{"formula": "WMoSe4", "case": "sheet, +1.5% uniaxial strain in its plane, at right angles to a shortest lattice vector", "xc": "GFN1-xTB (tight binding)", "strain energy [meV/atom]": 1.920, "uniaxial stress (tension positive) [N/m]": 1.264}
{"formula": "Sn2CSiO8", "sg": "C2", "case": "+1% biaxial strain in the (100) plane", "xc": "PET-OMat-S (machine-learned potential)", "strain energy [meV/atom]": 0.367, "average in-plane stress (σxx + σyy)/2 (tensile > 0) [GPa]": 0.428}
{"formula": "rutile GeO2", "sg": "P42/mnm", "case": "+1.5% biaxial strain in the (110) plane", "xc": "DFT (PBE)", "strain energy [meV/atom]": 7.627, "average in-plane stress (σxx + σyy)/2 (tensile > 0) [GPa]": 8.204}
{"formula": "HfAl", "sg": "P-6m2, no. 187", "case": "uniaxially strained by -1% along [1-100]", "xc": "PET-OMat-S (machine-learned potential)", "strain energy [meV/atom]": 0.443, "uniaxial stress (tension positive) [GPa]": -0.897}
{"formula": "AgAuS", "sg": "Fddd, no. 70", "case": "(001) plane strained biaxially by -1.2%", "xc": "PET-OMat-S (machine-learned potential)", "strain energy [meV/atom]": 0.659, "average in-plane stress (σxx + σyy)/2 (tensile > 0) [GPa]": -0.407}
{"formula": "Mg4CuO5", "sg": "I4/mmm, no. 139", "case": "(001) plane strained biaxially by +2%", "xc": "PET-OMat-S (machine-learned potential)", "strain energy [meV/atom]": 5.634, "average in-plane stress (σxx + σyy)/2 (tensile > 0) [GPa]": 4.582}
{"formula": "HfZr", "sg": "P-6m2, no. 187", "case": "(0001) plane strained biaxially by -1.5%", "xc": "DFT (PBEsol)", "remark": "doubtful", "strain energy [meV/atom]": 5.428}
{"formula": "Ti5Mo2C3N4", "sg": "Imm2, no. 44", "case": "(100) plane strained biaxially by -1.5%", "xc": "DFT (PBEsol)", "strain energy [meV/atom]": 9.046, "average in-plane stress (σxx + σyy)/2 (tensile > 0) [GPa]": -10.19}
{"formula": "Ga3AlO6", "sg": "Cm, no. 8", "case": "+1.6% biaxial strain parallel to (001), zero out-of-plane strain", "xc": "PET-OMat-S (machine-learned potential)", "strain energy [meV/atom]": 6.499, "average in-plane stress (σxx + σyy)/2 (tensile > 0) [GPa]": 5.846}
{"formula": "InGaAl3As5", "sg": "R3m, no. 160", "case": "(0001) plane strained biaxially by +1.5%", "xc": "PET-MAD-S 1.6 (machine-learned potential)", "strain energy [meV/atom]": 4.554, "average in-plane stress (σxx + σyy)/2 (tensile > 0) [GPa]": 2.011}
{"formula": "2H-MoTe2", "sg": "P63/mmc", "case": "-1% biaxial strain in the (0001) plane", "xc": "rev-vdW-DF2", "strain energy [meV/atom]": 2.569, "average in-plane stress (σxx + σyy)/2 (tensile > 0) [GPa]": -1.566}
{"formula": "MgZnO2", "sg": "Pmn21, no. 31", "case": "uniaxially strained by -0.8% along [001]", "xc": "PET-MAD-S 1.6 (machine-learned potential)", "strain energy [meV/atom]": 0.251, "uniaxial stress (tension positive) [GPa]": -0.855}
{"formula": "ilmenite NaSbO3", "sg": "R-3", "case": "+2.4% biaxial strain in the (0001) plane, other dimensions held", "xc": "DFT (PBE)", "strain energy [meV/atom]": 12.58, "average in-plane stress (σxx + σyy)/2 (tensile > 0) [GPa]": 6.208}
{"formula": "Ba2YNbO6", "sg": "Fm-3m", "case": "-0.5% biaxial strain in the (111) plane", "xc": "DFT (r2SCAN)", "strain energy [meV/atom]": 0.627, "average in-plane stress (σxx + σyy)/2 (tensile > 0) [GPa]": -1.319}
{"formula": "Ag5PS4I2", "sg": "Amm2, no. 38", "case": "+2% biaxial strain parallel to (001), zero out-of-plane strain", "xc": "DFT (PBEsol)", "strain energy [meV/atom]": 6.429, "average in-plane stress (σxx + σyy)/2 (tensile > 0) [GPa]": 2.141}
{"formula": "Al2AsSb", "sg": "R3m, no. 160", "case": "(0001) plane strained biaxially by +0.8%", "xc": "PBE+D3", "remark": "doubtful: it includes the strain energy of another functional's geometry", "strain energy [meV/atom]": 3.653}
{"formula": "Zn2Sc2O5", "sg": "P63/mmc, no. 194", "case": "(11-20) plane strained biaxially by -1.5%", "xc": "MACE-MPA-0 (machine-learned potential)", "strain energy [meV/atom]": 3.321, "average in-plane stress (σxx + σyy)/2 (tensile > 0) [GPa]": -2.819}
{"formula": "epsilon-Cu3Sn", "sg": "Pmmn, no. 59", "case": "+1.5% biaxial strain parallel to (001), zero out-of-plane strain", "xc": "PET-OMAD-S (machine-learned potential)", "strain energy [meV/atom]": 4.819, "average in-plane stress (σxx + σyy)/2 (tensile > 0) [GPa]": 3.547}
{"formula": "BaSrZr2O6", "sg": "P4/mmm, no. 123", "case": "(001) plane strained biaxially by +2%", "xc": "PET-MAD-S 1.6 (machine-learned potential)", "strain energy [meV/atom]": 12.24, "average in-plane stress (σxx + σyy)/2 (tensile > 0) [GPa]": 6.457}
{"formula": "zinc-blende CdS", "case": "(110) plane strained biaxially by -0.75%", "xc": "Stillinger-Weber (force field)", "strain energy [meV/atom]": 1.181, "average in-plane stress (σxx + σyy)/2 (tensile > 0) [GPa]": -1.023}
{"formula": "cubic Rb2Se", "case": "(110) plane strained biaxially by +1.6%", "xc": "DFT (PBE)", "strain energy [meV/atom]": 1.567, "average in-plane stress (σxx + σyy)/2 (tensile > 0) [GPa]": 0.363}
{"formula": "InGa3PAs3", "sg": "Pm, no. 6", "case": "uniaxially strained by -1.5% along [010]", "xc": "MACE-MPA-0+D3(BJ) (machine-learned potential)", "strain energy [meV/atom]": 1.425, "uniaxial stress (tension positive) [GPa]": -1.298}
{"formula": "Ca3CdO4", "sg": "Cmmm, no. 65", "case": "uniaxially strained by -0.5% along [100]", "xc": "PET-OMAD-S (machine-learned potential)", "strain energy [meV/atom]": 0.166, "uniaxial stress (tension positive) [GPa]": -0.798}
{"formula": "Na5InGe2", "sg": "P21/m, no. 11", "case": "[100] axis strained by +1.6%, remaining dimensions unchanged", "xc": "MACE-MPA-0 (machine-learned potential)", "strain energy [meV/atom]": 0.663, "uniaxial stress (tension positive) [GPa]": 0.459}
{"formula": "In6AsSb5", "sg": "P3m1, no. 156", "case": "(0001) plane strained biaxially by +1%", "xc": "DFT (r2SCAN)", "strain energy [meV/atom]": 1.946, "average in-plane stress (σxx + σyy)/2 (tensile > 0) [GPa]": 0.867}
{"formula": "Ga5AlN6", "sg": "Cm", "case": "+1.6% biaxial strain in the (010) plane", "xc": "SevenNet-l3i5 (machine-learned potential)", "strain energy [meV/atom]": 6.724, "average in-plane stress (σxx + σyy)/2 (tensile > 0) [GPa]": 5.795}
{"formula": "CoNiSi4", "sg": "P4/nmm, no. 129", "case": "shear strain of +3.6% between the [001] and [100] directions", "xc": "GFN1-xTB (tight binding)", "strain energy [meV/atom]": 1.642, "τ_shear [GPa]": 1.146}
{"formula": "Ta2W3", "sg": "Fmmm, no. 69", "case": "(010) plane strained biaxially by -1.2%", "xc": "SevenNet-0 (machine-learned potential)", "strain energy [meV/atom]": 3.210, "average in-plane stress (σxx + σyy)/2 (tensile > 0) [GPa]": -2.609}
{"formula": "Sn4GeSi7", "sg": "Pm, no. 6", "case": "(001) plane strained biaxially by -1%", "xc": "DFT (PBEsol)", "strain energy [meV/atom]": 2.592, "average in-plane stress (σxx + σyy)/2 (tensile > 0) [GPa]": -1.643}
{"formula": "CaZn2P2", "sg": "P-3m1, no. 164", "case": "(10-10) plane strained biaxially by +3%", "xc": "DFT (PBEsol)", "strain energy [meV/atom]": 14.90, "average in-plane stress (σxx + σyy)/2 (tensile > 0) [GPa]": 4.307}
{"formula": "Ag2NiSn", "sg": "P4/nmm, no. 129", "case": "(001) plane strained biaxially by -1.5%", "xc": "PET-OMAD-S (machine-learned potential)", "strain energy [meV/atom]": 1.232, "average in-plane stress (σxx + σyy)/2 (tensile > 0) [GPa]": -0.845}
{"formula": "Ba2CaWO6", "sg": "I4/m, no. 87", "case": "(110) plane strained biaxially by -1.5%", "xc": "PET-OMAD-S (machine-learned potential)", "strain energy [meV/atom]": 5.466, "average in-plane stress (σxx + σyy)/2 (tensile > 0) [GPa]": -4.130}